DFT results

When calcium mercury phosphide (Ca₂HgP₂) (I4/mmm, tetragonal) is calculated with DFT (PBEsol), the formation energy is -0.81 eV/atom.
When Cd₄S₃Se (Amm2, orthorhombic) is calculated with DFT (PBEsol), the volume is 25.5 Å³/atom.
When SrAs₂SeS₃ (P1, triclinic) is calculated with HSE06 hybrid DFT (remark: doubtful: it includes the strain energy of another functional's geometry), the energy of mixing from SrAs2S4 and SrAs2Se4 in the P1 structure is -4.583 meV/atom.
We ran r2SCAN meta-GGA on Ge₄TeSeS₄ (P1, triclinic) (remark: doubtful) and found that its electron effective mass is 1.44 m_e.
We ran HSE06 hybrid DFT on barium platinum arsenide (BaPtAs) (P-6m2, hexagonal) and found that its volume is 26.0 Å³/atom.
We ran DFT-LDA on nisbite (NiSb₂) and found that its density of states within about 0.2 eV of the Fermi level is 0.429 states/eV per atom.
When RbKAuBi (Ama2) is calculated with r2SCAN meta-GGA, the volume is 37.8 Å³/atom.
When tin carbide (Sn₇C) (Pm, monoclinic) is calculated with HSE06 hybrid DFT (remark: without LO-TO splitting), the highest zone-center phonon is 541 cm-1.
When CuSiSO2 (Pmc21) is calculated with rVV10, the Poisson's ratio (Hill average) is 0.294.
We ran DFT (PBEsol) on strontium gallium phosphide (SrGaP) (P3m1, trigonal) and found that its formation energy is -0.71 eV/atom.
When cadmium lead tin sulfide (CdPb₃Sn₂S₆) (Pm, monoclinic) is calculated with DFT (PBEsol), the volume is 24.2 Å³/atom.
We ran G0W0+BSE on Ba2ZrHfO6 (P4/mmm) and found that its refractive index at 589 nm with excitons is 2.149.